Calculated properties

[r²SCAN+rVV10] clean (101̄0) surface of GaN, F atom (bonded to Ga of the surface; F-surface Ga 1.74 Å) of reacted NF3 (split into N2 (with N from the slab, on Ga) and 3 × F (on Ga)), coverage 1.01 per nm² (remark: other products may be lower): height z (z = 0 at the top heavy atom of the adsorbate-free surface) = 1.8 Å
[HSE06] ordered Hf₀.₅Zr₀.₅O₂ (Pc, #7), Hf-site Ti paired with O-site F, polar orthorhombic phase, Hf and Zr in alternate (001) planes, charge -1, spin 1, on the O site with 2 Hf and 1 Zr at a mean 2.11 Å, about C1 symmetry, nucleus: Hf with 7 O at 2.06 to 2.29 Å, 3.5 Å from the atom with the most spin (remark: hardly checked against measurements for such a metal; the isotropic part lacks core polarization): ¹⁷⁷Hf HFC principal value A_ii (lowest in magnitude) = 2.69 MHz, ¹⁷⁷Hf principal hyperfine coupling constant (middle by magnitude) = 2.86 MHz, hafnium-177 hyperfine interaction tensor eigenvalue farthest from zero = 3.18 MHz
[rev-vdW-DF2//r²SCAN+rVV10] Pt(MeCp)Me3 adsorbed on hydroxylated β-Ga2O3(010), with 5.8 terminal OH and 5.8 bridging OH per nm², coverage 0.73 per nm², intact (remark: not checked against measurements): adsorption energy E_ads (negative = exothermic) = -0.74 eV
[PBEsol ΔSCF on r²SCAN+rVV10 geometries] hydroxylated monoclinic HfO₂(1̄11) surface (2.3 terminal OH/nm², 2.3 bridging OH/nm²), C atom (in C8H21HfN2O; bonded to 2 H, N and C; one of 4 alike) of the adsorbed product of the step O-Hf(NEt2)3* + H2O → O-Hf(NEt2)2(OH)* + HNEt2 (earlier: Hf(NEt2)4 binds at O-H and loses NEt2 as HNEt2), coverage 0.76 per nm² (remark: not checked against measurements; the product may have lower forms): core-level C 1s binding-energy shift (relative to C bonded to 2 H, N and C in gaseous Hf(NEt2)4, a mean over 8 such atoms) = 0.04 eV
[r²SCAN-D4/SMD//B3LYP-D4] acid hydrolysis of the Si–O bond in the SiO₂ cluster model Si(OSiH₃)(OH)₂-OSiH₃ by aqueous H₃O⁺, 2 further explicit waters, etchant at 1 mol/L, associative path (remark: this method missed its lab check; the change with temperature is unreliable; probably too high, as the hydronium must stay beside the bond): log10 of the Eyring rate constant per bond (s⁻¹) at 80 °C and 1 M etchant = -1.2, log10 of the Eyring rate constant per bond (s⁻¹) at 160 °C and 1 M etchant = -0.3
[PBEsol (partly with r²SCAN force constants) + T-matrix] 3C-SiC (F-43m), Ta on C's site, charge +1, Ta relaxed off the site (remark: not checked against measurements; the defect's scattering is probably a little low; a charged defect's resonance can depend on the cell's size; from a small supercell, whose images affect the defect strongly): minimum resonant phonon-scattering frequency, sharp or broad, from the phase shifts δ(ω) = 3.4 THz
[r2SCAN] wurtzite ZnO (P63mc), interstitial Na, charge +1: on-site IFC of Na (softest axis) = 8.6 eV/Å², on-site force constant of Na along the intermediate principal axis = 12.3 eV/Å², on-site force constant of Na along the stiffest direction = 12.3 eV/Å²
[PBEsol ΔSCF on r²SCAN+rVV10 geometries] hydroxylated bixbyite In₂O₃(111) surface with 3.4 bridging OH groups per nm², C atom (in C5HF6O2; bonded to 3 F and C; C-F 1.32 to 1.35 Å, C-C 1.55 Å) of reacted hexafluoroacetylacetone (enol) (split into C5HF6O2 (on In) and H (on O)), coverage 0.56 per nm² (remark: not checked against measurements; other products may be lower; less sure, as electrons probably drifted into a level that the hole pulls down): C 1s BE shift relative to the C site in gaseous H(hfac) with bonds to 3 F and C and heavy-atom neighbors at 1.34, 1.34, 1.34 and 1.52 Å = -2.42 eV
[RPBE-D3//r²SCAN+rVV10] Hf(NMe2)4 adsorbed on Ge(110), with one H on each top Ge atom, coverage 0.74 per nm², intact (remark: not checked against measurements): adsorption energy E_ads (negative = exothermic) = -0.58 eV
[HSE06] zircon (O₄SiZr), silicon–oxygen divacancy, charge -3, spin 1/2, about Cs symmetry, nucleus: O with 2 Zr at 1.92 to 2.00 Å, 4.57 Å from the atom with the most spin: Fermi contact hyperfine coupling a_iso of ¹⁷O = -2.25 MHz, electron–nuclear dipolar coupling constant T for ¹⁷O (A∥ = A_iso + 2T) = -2.47 MHz, e²qQ/h for ¹⁷O = 1.29 MHz, quadrupole asymmetry parameter = 0.01, ∫(ρ↑ − ρ↓) dV over the atom's Voronoi cell = 0.032 electrons, net p-electron spin within the atom's projector augmented-wave sphere = 0.009 electrons
[rev-vdW-DF2] bilayer of α-In2Se3-type Al2Te3 (fourfold side down) midway between AbBcA BcCaB and AbBcA CaAbC stacking, sites lettered from the bottom, anions in capitals (remark: not checked against measurements; rough, as the gap is nearly or fully closed): electrostatic potential step Δφ across the slab (vacuum above minus below) = -2076.4 mV
[HSE06 on r²SCAN geometries] GaP:Sn (F-43m, N_Sn = 7.7×10²⁰ cm⁻³, 3.12% of Ga sites), periodic array of neutral dopants, at the undoped r2SCAN lattice, no spin-orbit coupling (remark: not checked against measurements; the sampled k-points may miss some valleys): E_F − E_CBM of the pure host at equal electron concentration with a homogeneous compensating background charge = 0.232 eV
[LAK on r²SCAN geometries] a-InGaO (In:Ga = 1:2), O atom (bonded to 1 In and 3 Ga; 3.52 Å from the defect) at an O vacancy (charge 0; the missing O was bonded to 2 Ga; nearest metals Ga at 1.6 Å, Ga at 1.7 Å, Ga at 2.6 Å, In at 3.3 Å and In at 3.5 Å) (remark: such values missed their lab check; a learned potential made the glass): C_Q(¹⁷O) = 2.61 MHz
[CCSD(T)//ωB97X-D3(BJ)] gas-phase DEA reaction ZrF₄(C₂H₄) + e⁻ → ZrF₃(C₂H₄)⁻ + F (remark: not checked against measurements): reaction threshold energy from thermochemistry at 0 K = 4.16 eV
[transition-state theory on RPBE with r²SCAN+rVV10's prefactor] single Fe adatom at a close-packed step of Ir(100) (remark: the same calculation in r2SCAN+rVV10 missed its lab check on barriers): hop frequency per pathway for crossing the descending step at 25 °C = 2.3e-07 s⁻¹, hop frequency per pathway for crossing the descending step at 100 °C = 0.0017 s⁻¹, hop frequency per pathway for crossing the descending step at 250 °C = 44 s⁻¹, hop frequency per pathway for crossing the descending step at 400 °C = 12000 s⁻¹
[RPA@PBEsol//r²SCAN+rVV10] initially clean GaAs(110) after adsorption of 8.9 O atoms per nm², reaction H2O(g) → O(surface) + H2(g), 1.35 nm² cell (remark: r2SCAN+rVV10 missed its lab check on metals; a rebuilt layer, which a real surface needn't reach): ΔE_r averaged over coverage from 0 to this value = -0.07 eV
[CCSD(T)//ωB97X-D3(BJ)] gas-phase dissociative ionization e⁻ + InCpMe2 → InCpMe + CH3⁺ + 2 e⁻ (remark: not checked against measurements): reaction threshold energy from thermochemistry at 0 K = 12.31 eV
[rev-vdW-DF2//r²SCAN+rVV10] beta-ZrF₄ (100), reaction Zr* + 4 F* + NMe3(g) → Zr vacancy + ZrF4(NMe3)(g) at a top Zr atom (originally bonded to 6 F), 1.54 nm² cell (remark: not checked against measurements): overall reaction energy, normalized per atom removed = 1.51 eV
[LDA] 16-formula-unit rock-salt MgO supercell with 1 Hf_Mg and 1 V_Mg, lowest arrangement found, stress-free, space group I4/mmm, pseudocubic axes a ≤ b ≤ c, single domain at 0 K and fixed strain (remark: not checked against measurements; r2SCAN+rVV10 misses the rise in permittivity seen in real (Be,Mg)O films): effective k value along c over ±1 MV/cm = 11.3, polarization change ΔP along c under an applied field of 1 MV/cm = 0.91 μC/cm2, dielectric energy density at an applied field of 1 MV/cm in the c direction = 0.45 J/cm³
[harmonic transition-state theory on r²SCAN+rVV10//rev-vdW-DF2] the reaction Rh(EtCp)(cod)* + O* → Rh(EtCp)* + cyclo[CH(O)CH2CH2CHCHCH2CH2CH]* on Rh(111) precovered with 7.6 O per nm², 1.57 nm² cell, cod: 1,5-cyclooctadiene (remark: the same calculation in rev-vdW-DF2 missed its lab check on clean surfaces' barriers; includes a transfer of charge that depends on the cell, and is probably overstated; the layer has a lower arrangement that the search missed; the barrier may be too high, as the path starts above the reactants' lowest state; the layer rearranges into a higher form than its reference, and a lower one may exist; the search may have missed a lower arrangement of the layer; only an estimate, as no saddle converged; the slab's lower magnetic state isn't used; may be too fast, as any rise to the separated fragments isn't counted): log₁₀(k_1/s⁻¹), forward step, per site with θ = 1 for each adsorbed reactant, T = 200 °C = -13.6, log₁₀(k_1/s⁻¹), forward step, per site with θ = 1 for each adsorbed reactant, T = 300 °C = -9.0, log₁₀(k_1/s⁻¹), forward step, per site with θ = 1 for each adsorbed reactant, T = 400 °C = -5.7
[HSE06] α-quartz GeO2 (P3121), Sb migration by the interstitial mechanism, path: the lowest for long-range travel along one line, charge +3 (remark: not checked against measurements): barrier height for migration = 0.84 eV
[r2SCAN] NbN (Fm-3m), in biaxial tension in (111), equal strains in the plane, free along its normal (remark: not checked against measurements; in r2SCAN the structure is unstable, or nearly so, even before it's strained; earlier instabilities weren't tested): ideal biaxial strength (first maximum of the true stress) = 35.1 GPa, biaxial ε_eng at σ_peak = 12.9 %, ideal strength normalized by the biaxial modulus = 0.113
[PBE0-D3(BJ)//ωB97X-D3(BJ)] formation of MoH(CH₂CHCHCH₂)₂(NH₂) from Mo(CH₂CHCHCH₂)₂ and NH₃ by gas-phase oxidative addition (remark: the same calculation in ωB97M-V missed its lab check on transition metals' reaction enthalpies): 298 K reaction enthalpy = -88.3 kJ/mol
[LAK on r²SCAN geometries] amorphous Ga-Zn oxide (Ga:Zn = 1:5), Zn atom (bonded to 3 O at 1.80 to 2.03 Å), defect-free, quenched sample 3 (remark: such values missed their lab check; a learned potential made the glass; the sign means little, as η is near 1): C_Q(⁶⁷Zn) = 47.5 MHz